First-principles data

formula	system	method	remark	O 1s XPS shift due to final-state effects, measured from the substrate's own peak [eV]
ZnO(0001) (wurtzite, hydroxylated, 5.6 bridging OH/nm²)	surface O atom (bonded to H and 2 Zn; donating an H bond to O; 0.2 Å above the adsorbate-free surface's top heavy atom; one of 2 alike) beside the adsorbed product of the step O-ZnEt* + H2O → O-Zn(OH)* + C2H6 (earlier: ZnEt2 binds at O-H and loses Et as C2H6), 0.92 nm⁻² coverage	r²SCAN ΔSCF on r²SCAN+rVV10 geometries	its lab check passed, but had no case like this; the slab has an unscreened polarization field; the product may have lower forms	0.95